Crystal; Symmetry; System; Theory; Remark; Result
cubic Si (silicon); Fd-3m, cubic; undissociated screw dislocation with interstitial W at its core,, Burgers vector 1/2⟨110⟩, line along ⟨110⟩, core structure: glide set, reconstructed with a double period, one defect per 15.4 Å of line; r2SCAN meta-GGA; -; "distance from W to its nearest atom (at the core, charge 0) 2.40 Å; Löwdin charge of W (at the core, charge 0) 0.24 e; distance of its best site from the core's centre (charge 0) 1.9 Å; excess Voronoi volume of its best site in the clean core (charge 0) 1.9 %"
Sn-doped SrHfO3 perovskite (4 Sn replacing Hf per 8 f.u.); -; one quasi-random cell, stress-free, space group P-1, pseudocubic axes a ≤ b ≤ c; PBEsol on r2SCAN+rVV10 geometries; this method missed its lab check; "optical permittivity along a 4.34; optical permittivity along b 4.36; optical permittivity along c 4.36"
wurtzite gallium nitride; P63mc, hexagonal; Ca–Fe defect pair (Ca_Ga–Fe_Ga), charge +1, spin 5/2, about Cs symmetry, nucleus: Ga with 4 N at 1.92 to 1.97 Å, 5.29 Å from the atom with the most spin; r2SCAN on HSE06 geometries; "the ground state is unsure; the isotropic part lacks core polarization; in a test radical the isotropic part was over 25% off the all-electron value"; "isotropic ⁶⁹Ga hyperfine coupling a -17.5 MHz; axial ⁶⁹Ga hyperfine coupling b (A∥ = a + 2b) 0.55 MHz"
α-cristobalite SiO2(101) surface with 4.9 single silanol groups/nm²; -; "reaction O-Ti(OMe)3* + H2O → O-Ti(OH)(OMe)2* + MeOH (co-reactant's ligand exchange; following O-H* + Ti(OMe)4 → O-Ti(OMe)3* + MeOH; the grafted Ti is bonded to one O and one OH of the surface), 1.63 nm² cell"; transition-state theory on HSE06-D3(BJ)//r2SCAN+rVV10 with a ωB97M-V cluster correction; "r2SCAN+rVV10 missed its lab check on barriers; the products lie above the transition state"; "log10 of the rate of crossing the barrier in s⁻¹ (from the gas at 1 Torr, per free site, 200 °C) 4.4; log10 of the rate of crossing the barrier in s⁻¹ (from the gas at 1 Torr, per free site, 300 °C) 3.9; log10 of the rate of crossing the barrier in s⁻¹ (from the gas at 1 Torr, per free site, 400 °C) 3.5; log10 of the rate constant of crossing the barrier in s⁻¹ (from the adsorbed state, 100 °C) 7.1; log10 of the rate constant of crossing the barrier in s⁻¹ (from the adsorbed state, 200 °C) 8.1; log10 of the rate constant of crossing the barrier in s⁻¹ (from the adsorbed state, 300 °C) 8.8"
aqueous-phase attack of the OH⁻ ion that cleaves the Si–N bond of Si(NH2)2(OH)-NHSiH3 (a cluster representing silicon nitride); -; 4 further explicit waters, etchant at 1 mol/L, associative path; ωB97M-V/SMD//B3LYP-D4; this method missed its lab check; "Gibbs energy of the reactant complex relative to the separated reactants (25 °C) -4.9 kJ/mol; Gibbs energy of the first transition state relative to the separated reactants (Si-O forms, 25 °C) 50.7 kJ/mol; Gibbs energy of the first intermediate relative to the separated reactants (adduct, 25 °C) 20.0 kJ/mol; Gibbs energy of the second transition state relative to the separated reactants (H transfer, 25 °C) 36.8 kJ/mol; Gibbs energy of the second intermediate relative to the separated reactants (adduct, 25 °C) 2.2 kJ/mol; Gibbs energy of the third intermediate relative to the separated reactants (adduct, 25 °C) 47.1 kJ/mol"
ordered Hf0.5Zr0.5O2; Pc, monoclinic; Cr-on-Hf substitution, polar orthorhombic phase, Hf and Zr in alternate (001) planes, charge +1, spin 1/2, about C1 symmetry, nucleus: O with 1 Cr at 1.94 Å, 2 Zr at 2.17 to 2.30 Å and 1 Hf at 2.41 Å, 1.94 Å from the atom with the most spin; HSE06 hybrid DFT; may be spin-contaminated; "principal ¹⁷O hyperfine value (smallest in size) 3.35 MHz; principal ¹⁷O hyperfine value (middle in size) -9.05 MHz; principal ¹⁷O hyperfine value (largest in size) 15.0 MHz; core-polarization part of the isotropic ¹⁷O hyperfine coupling -2.02 MHz"
amorphous Ga-Zn oxide (Ga:Zn = 1:5); -; "O atom (of a hydroxyl; neighbours Zn at 2.01 Å (which has 4 O), Zn at 2.01 Å (4 O), Zn at 2.04 Å (4 O); H at 0.977 Å; 0.98 Å from the defect) at interstitial H (charge +1; as a hydroxyl; nearest metals Zn at 2.4 Å, Zn at 2.5 Å, Zn at 2.6 Å, Zn at 2.6 Å and Ga at 2.8 Å)"; LAK on r2SCAN geometries; "such values missed their lab check; a learned potential made the glass"; "quadrupole coupling C_Q of ¹⁷O -5.87 MHz; field-gradient asymmetry η 0.19"
GeH(CH3)3···AlH(CH3)2 product complex formed by gas-phase ligand exchange between GeH2(CH3)2 and Al(CH3)3; -; singlet; ωB97X-D3(BJ); -; "entropy at 298 K and 1 bar relative to the separated reactants -152.5 J/(mol K); Ge-Al distance (additional bond between the two reactants) 3.11 Å; Ge-Al Mayer bond order (additional bond between the two reactants) 0.14; H-Al distance (additional bond between the two reactants) 1.92 Å; H-Al Mayer bond order (additional bond between the two reactants) 0.20; total Hirshfeld charge on the first reactant's atoms 0.07 e"
the reaction ZrCpCl3* + AlCl2* → ZrCpCl2* + AlCl3* on Al-terminated D023-ZrAl3(110); -; -; rev-vdW-DF2; this method puts whole depositions too far uphill; reaction energy (each species adsorbed separately) -0.49 eV
hydroxylated wurtzite ZnO(0001) (5.6 bridging OH/nm²); -; "surface Zn atom (bonded to 3 O, and to Cl of the adsorbate; 1.5 Å below the adsorbate-free surface's top heavy atom) beside intact adsorbed SiH2Cl2, coverage 0.92 per nm²"; HSE06 ΔSCF on r2SCAN+rVV10 geometries; "its lab check passed, but had no case like this; the slab has an unscreened polarization field; the slab's own field lowers the top's lines by roughly 0.2 eV against the substrate's; its calibration, in a metal, may not carry over; at best metastable, as a reacted form is lower; a bond of the surface opens"; core-level Zn 2p3/2 binding energy (from the vacuum level of the adsorbate-free surface, calibrated to one measured line) 1024.55 eV
hexagonal TaN (tantalum nitride); P-6m2, hexagonal; Li-on-Ta substitution; r2SCAN meta-GGA; "not checked against measurements; a structure wasn't relaxed in its final electronic state"; solution energy (against bulk Li and bulk Ta) 2.24 eV
bare Cu(110); -; ordered monolayer of the phosphonic acid C18H39O3P (R-PO(OH)2 → RPO3H* + ½ H2, R = octadecyl); r2SCAN+rVV10 on rev-vdW-DF2 geometries; "not checked against measurements; a thicker slab binds a little more weakly; a small difference, which magnifies errors"; "reaction energy per added molecule (on going from 3.19 to 3.72 per nm², negative if favourable) -5.0 eV; reaction energy per added molecule (on going from 3.72 to 4.46 per nm², negative if favourable) -4.7 eV"
wurtzite aluminum nitride; P63mc, hexagonal; B–Zr defect pair (B_Al–Zr_Al), charge 0, spin 1/2, about C1 symmetry, nucleus: N with 4 Al at 1.90 to 1.92 Å, 3.5 Å from the atom with the most spin; HSE06 hybrid DFT; -; net p spin on the atom (in its PAW sphere) 0.005 electrons
isolated Mn atom on a single MoTe2 layer; -; -; r2SCAN+rVV10 in VASP; this method missed its lab check on barriers; hopping diffusion barrier in the easiest direction 0.240 eV
third saddle point along the NH3-promoted aqueous hydrolysis of the Si-N bond of Si(CH3)(OH)2-NHSiH3 (cluster model for SiCN); -; "3 further explicit waters, etchant at 1 mol/L, associative path; at this point: Si-N breaks"; ωB97M-V/SMD//B3LYP-D4; -; "Si-N Wiberg bond order (bond to the leaving group) 0.23; intrinsic atomic orbital charge on the central Si 1.77 e; intrinsic atomic orbital charge on the leaving N -0.96 e"
baddeleyite-type hafnium oxide; -; Si–Ta defect pair (Si_Hf–Ta_Hf), charge -1, atom: O with 1 Ta at 2.02 Å and 2 Hf at 2.10 to 2.12 Å, 2.0 Å from the defect; r2SCAN ΔSCF; such values missed their lab check; "core-level O 1s binding-energy shift (relative to the same site in the perfect crystal) -0.65 eV; core-level O 1s binding-energy shift (relative to the mean over O's sites in the perfect crystal) -0.40 eV; initial-state part of the O 1s shift (relative to the same site in the perfect crystal) -0.40 eV; final-state (screening) part of the O 1s shift (relative to the same site in the perfect crystal) -0.25 eV"
CuInP2S6-type monolayer of CuBiP2Se6 in its polar form; -; the polar form is taken with its dipole pointing up, doped by two symmetric gates, carriers at 300 K, atoms held fixed; DFT (PBEsol); "not checked against measurements; rough if the carriers fill a light pocket"; "Fermi level minus the valence band maximum with 10×10¹³ holes per cm² -30 meV; Fermi level minus the valence band maximum with 3×10¹³ holes per cm² 19 meV; Fermi level minus the valence band maximum with 1×10¹³ holes per cm² 52 meV; Fermi level minus the conduction band minimum with 1×10¹³ electrons per cm² 146 meV; Fermi level minus the conduction band minimum with 3×10¹³ electrons per cm² 317 meV"
monoclinic zirconia; -; Ni-on-Zr substitution, charge 0, spin 1, about C1 symmetry, nucleus: Ni with 6 O at 1.86 to 2.18 Å, part of the defect and with the most spin; PBEsol on HSE06 geometries; "transition-metal guests' couplings missed their lab check; a lower, rearranged state exists; not a gapped ground state in this method; the orbital term is left out, and may be large"; axial ⁶¹Ni hyperfine coupling b (A∥ = a + 2b) -34.9 MHz
SiH3SiH2–H bond-breaking step Si2H6* → SiH3SiH2* + H* on Si-terminated Mo3Si(110) with 3.7 PF3 nm⁻² preadsorbed; -; 1.35 nm² cell; rev-vdW-DF2; "not checked against measurements; the layer rearranges into a higher form than its reference, and a lower one may exist"; reaction energy (each species adsorbed separately) -0.55 eV
amorphous gallium-zinc oxide (1:1 Ga:Zn); -; O atom (neighbours Ga at 1.81 Å (which has 4 O), Zn at 1.91 Å (4 O), Zn at 1.91 Å (4 O)), defect-free, quenched sample 6, 1 eV broadening, energy scale calibrated to ZnO's measured peak; LAK with a full core hole on r2SCAN geometries; "not checked against measurements; a learned potential made the glass"; "peak cross-section of the O K-edge absorption (1st of 4 peaks) 0.97 Mb; peak cross-section of the O K-edge absorption (2nd of 4 peaks) 0.75 Mb; peak cross-section of the O K-edge absorption (3rd of 4 peaks) 0.61 Mb; peak cross-section of the O K-edge absorption (4th of 4 peaks) 0.47 Mb"
NO group replacing one S atom in a suspended 1T-HfS2 monolayer; -; -; rev-vdW-DF2; -; most stable charge with Fermi level in mid gap -1 e
4H-silicon carbide; -; Cl–Sc defect pair (Cl_C–Sc_Si), in its lowest form at each charge; r2SCAN meta-GGA; not checked against measurements; "relaxation volume (charge 0) 21.2 Å³; slope of the formation energy with tensile biaxial strain in the (001) plane (charge 0) -717 meV/%; slope of the formation energy with tensile strain under uniaxial stress along [100] (charge 0, minimum over orientations) -297 meV/%; slope of the formation energy with tensile strain under uniaxial stress along [100] (charge 0, maximum over orientations) -267 meV/%"
the gas-phase protolysis GaH(C2H5)2 + H2 → GaH2(C2H5) + C2H6; -; -; ωB97X-D3(BJ); -; "activation entropy at 298 K and 1 bar (from separated reactants, singlet path) -123.4 J/(mol K); zero-point contribution to the activation enthalpy (from separated reactants, singlet path) 13.5 kJ/mol"
hexagonal germanium dioxide; -; As-on-O substitution; DD-RSH-CAM; "not converged with the cell's size; the host's gap may be too wide; this method missed its lab check"; "transition level above valence band (+5/+3) 3.70 eV; transition level below conduction band (+5/+3) 4.68 eV"